First-principles data

At the r²SCAN+rVV10 level, Ca on Mo's site in 2H-MoTe2 (P63/mmc) shows a QTAIM charge of the Ca atom with the defect in the -2 charge state of 1.27 e.